| Formula | Symmetry | Case | Functional | Remark | Result |
|---|---|---|---|---|---|
| monoclinic hafnium oxide | P2$_1$/c, #14 | Ca-Cu pair ($\mathrm{Ca_{Hf}}$–$\mathrm{Cu_{i}}$), charge 0, spin 1/2, about C1 symmetry, nucleus: O with 1 Cu at 1.90 Å, 2 Hf at 2.05 to 2.13 Å and 1 Ca at 2.32 Å, 1.9 Å from the atom with the most spin | PBEsol on HSE06 geometries | - | ¹⁷O A$_{iso}$ -27.9 MHz; ¹⁷O dipolar hyperfine coupling T (A∥ = a$_{iso}$ + 2T) -18.5 MHz; eQV_zz/h at the ¹⁷O nucleus -4.09 MHz; Voronoi atomic spin population ρ 0.113 electrons |
| monoclinic zirconia | P2$_1$/c, #14 | C-Ge pair (CO–GeZr), charge +1, spin 1/2, on the O site with 4 Zr at a mean 2.21 Å, about C1 symmetry, nucleus: O with 3 Zr at 2.09 to 2.18 Å, 2.73 Å from the atom with the most spin | r2SCAN on HSE06 geometries | this charge is never the stable one; in a test radical the isotropic part was over 25% off the all-electron value | ¹⁷O A$_{iso}$ -11.1 MHz; ¹⁷O dipolar hyperfine coupling T (A∥ = a$_{iso}$ + 2T) -3.22 MHz |
| α-alumina | - | Ga-vacancy pair (GaAl–VO), charge -1, spin 1/2, about C1 symmetry, nucleus: O with 4 Al at 1.85 to 2.02 Å, 2.96 Å from the atom with the most spin | HSE06 | - | ¹⁷O A$_{iso}$ -43.1 MHz; ¹⁷O dipolar hyperfine coupling T (A∥ = a$_{iso}$ + 2T) -5.78 MHz; eQV_zz/h at the ¹⁷O nucleus 2.75 MHz; quadrupole asymmetry parameter 0.41; Voronoi atomic spin population ρ 0.045 electrons; PAW-sphere s spin population of the atom 0.005 electrons |
| monoclinic gallium oxide | - | F-Li pair (FO–LiGa), charge 0, spin 1/2, on the Ga site with 4 O at a mean 1.84 Å and the O site with 3 Ga at a mean 1.91 Å, about C1 symmetry, nucleus: O with 2 Ga at 1.89 to 2.02 Å and 1 Li at 1.95 Å, with the most spin | PBEsol on HSE06 geometries | - | ¹⁷O A$_{iso}$ -29.1 MHz; ¹⁷O dipolar hyperfine coupling T (A∥ = a$_{iso}$ + 2T) -90.5 MHz; eQV_zz/h at the ¹⁷O nucleus -7.20 MHz; Voronoi atomic spin population ρ 0.600 electrons |
| ordered Hf$_{0.5}$Zr$_{0.5}$O$_2$ | Pc, #7 | Ti-H pair ($\mathrm{Ti_{Hf}}$–$\mathrm{H_{i}}$), polar orthorhombic phase, Hf and Zr in alternate (001) planes, charge -3, spin 1, about C1 symmetry, nucleus: O with 2 Zr at 2.12 to 2.19 Å, 1 Ti at 2.18 Å and 1 Hf at 2.19 Å, 2.18 Å from the atom with the most spin | PBEsol on HSE06 geometries | - | ¹⁷O A$_{iso}$ 2.46 MHz; ¹⁷O dipolar hyperfine coupling T (A∥ = a$_{iso}$ + 2T) 0.70 MHz; eQV_zz/h at the ¹⁷O nucleus -0.97 MHz; Voronoi atomic spin population ρ 0.030 electrons |
| alpha-quartz silica | P3$_2$21, #154 | Tc substitutional on Si (TcSi), charge 0, spin 1/2, about C2 symmetry, nucleus: O with 1 Si at 1.62 Å and 1 Tc at 1.85 Å, 1.85 Å from the atom with the most spin, mean of 2 alike | PBEsol on HSE06 geometries | the ground state is unsure | ¹⁷O A$_{iso}$ 1.06 MHz; ¹⁷O dipolar hyperfine coupling T (A∥ = a$_{iso}$ + 2T) -9.92 MHz; eQV_zz/h at the ¹⁷O nucleus -3.92 MHz; Voronoi atomic spin population ρ 0.062 electrons |